Simulation summary

Crystal, Symmetry, Case, Method, Remark, Result
GeSe, -, "two-dimensional structure, uniaxial strain εyy = -2%, y in-plane and ⊥ shortest lattice vector", PET-OMAD-S (machine-learned potential), -, elastic strain energy 0.933 meV atom⁻¹; uniaxial stress (tension positive) -0.369 N/m
rutile GeO2, -, +2% axial strain along [100] at fixed cross-section, DFT (LDA), -, elastic strain energy 3.334 meV atom⁻¹; σ_uniaxial (tensile > 0) 5.838 GPa
monoclinic CdHgZn2S4, Cm, "-3% equibiaxial strain in (100), other strain components zero", DFT-PBEsol, doubtful, elastic strain energy 20.38 meV atom⁻¹
Ge3Si3N8, P-6, "+2% biaxial strain in the (0001) plane, other dimensions held", PBE+D3, -, "elastic strain energy 13.47 meV atom⁻¹; average in-plane normal stress (+ tensile, − compressive) 9.021 GPa"
PtCoO2 delafossite, -, "+1.5% equibiaxial strain in (11-20), other strain components zero", PET-OMAD-S (machine-learned potential), -, "elastic strain energy 9.130 meV atom⁻¹; average in-plane normal stress (+ tensile, − compressive) 9.377 GPa"
cubic GaSb, -, +2% equibiaxial strain in (001), RPBE+D3, -, "elastic strain energy 5.273 meV atom⁻¹; average in-plane normal stress (+ tensile, − compressive) 1.425 GPa"
VOCl, -, "two-dimensional structure, -1% in-plane biaxial strain", SevenNet-l3i5 (machine-learned potential), -, elastic strain energy 1.706 meV atom⁻¹; avg. in-plane σ2D (tension > 0) -1.277 N/m
CrTiHfN3, I4mm, +6.75% shear strain between [110] and [001], CHGNet 0.3.0 (machine-learned potential), -, elastic strain energy 6.410 meV atom⁻¹; σ_shear 3.040 GPa
trigonal NbSiC2, P3m1, "+2% equibiaxial strain in (0001), other strain components zero", PET-MAD-S 1.6 (machine-learned potential), -, "elastic strain energy 12.55 meV atom⁻¹; average in-plane normal stress (+ tensile, − compressive) 7.957 GPa"
VReS4, -, "sheet, +4.5% uniaxial strain along a shortest lattice vector", DFT (LDA), -, elastic strain energy 20.91 meV atom⁻¹; uniaxial stress (tension positive) 5.174 N/m
monoclinic TaWMo2, P2/m, +2% equibiaxial strain in (001), SevenNet-l3i5 (machine-learned potential), -, "elastic strain energy 12.54 meV atom⁻¹; average in-plane normal stress (+ tensile, − compressive) 5.980 GPa"
orthorhombic MnFePtNi, Pmmm, +1.6% strain applied along the [100] axis, SevenNet-l3i5 (machine-learned potential), -, elastic strain energy 1.641 meV atom⁻¹; σ_uniaxial (tensile > 0) 2.682 GPa
2H-WSSe, -, "+5.4% shear, axes [0001] and [11-20]", DFT (LDA), -, elastic strain energy 3.374 meV atom⁻¹; σ_shear 1.006 GPa
Ga2AlPAs2, Pm, -2% biaxial strain in the (001) plane, GFN1-xTB (tight binding), -, "elastic strain energy 7.576 meV atom⁻¹; average in-plane normal stress (+ tensile, − compressive) -2.834 GPa"
tetragonal TaNiAl2, I-4m2, -4.5% strain applied along the [001] axis, MACE-MPA-0 (machine-learned potential), -, elastic strain energy 10.55 meV atom⁻¹; σ_uniaxial (tensile > 0) -4.765 GPa
trigonal ordered CdSe0.5Te0.5, P3m1, "+3% equibiaxial strain in (0001), other strain components zero", DFT-PBE, -, "elastic strain energy 15.96 meV atom⁻¹; average in-plane normal stress (+ tensile, − compressive) 2.394 GPa"
orthorhombic CO2, Ima2, +2% equibiaxial strain in (010), MACE-MPA-0 (machine-learned potential), -, "elastic strain energy 6.617 meV atom⁻¹; average in-plane normal stress (+ tensile, − compressive) 5.393 GPa"
Zr2CN, P4/mmm, -1.5% biaxial strain in the (100) plane, PET-MAD-S 1.6 (machine-learned potential), -, "elastic strain energy 8.151 meV atom⁻¹; average in-plane normal stress (+ tensile, − compressive) -7.077 GPa"
brookite (TiO2), -, +3% equibiaxial strain in (100), GFN1-xTB (tight binding), -, "elastic strain energy 11.18 meV atom⁻¹; average in-plane normal stress (+ tensile, − compressive) 5.850 GPa"
TlInN2, P3m1, +2% biaxial strain in the (10-10) plane, DFT-PBE, -, "elastic strain energy 7.168 meV atom⁻¹; average in-plane normal stress (+ tensile, − compressive) 3.213 GPa"
SnGe2Si2, Cm, -1% biaxial strain in the (100) plane, DFT-PBEsol, -, "elastic strain energy 2.432 meV atom⁻¹; average in-plane normal stress (+ tensile, − compressive) -1.584 GPa"
orthorhombic In2GaAsSb2, Pmn21, -1.2% strain applied along the [100] axis, DFT-r2SCAN, -, elastic strain energy 1.217 meV atom⁻¹; σ_uniaxial (tensile > 0) -0.954 GPa
rhombohedral MgSnO3, R32, -2.4% strain applied along the [11-20] axis, PET-OMat-S (machine-learned potential), -, elastic strain energy 4.036 meV atom⁻¹; σ_uniaxial (tensile > 0) -4.543 GPa
CsCl-type RuAl, -, +1.2% equibiaxial strain in (001), MACE-MPA-0 (machine-learned potential), -, "elastic strain energy 4.795 meV atom⁻¹; average in-plane normal stress (+ tensile, − compressive) 4.606 GPa"